DFT results

YZrAs (I4/mmm) by PET-OMAD-S (machine-learned potential) → lowest optical phonon at the zone centre (negative if imaginary) 107.4 cm⁻¹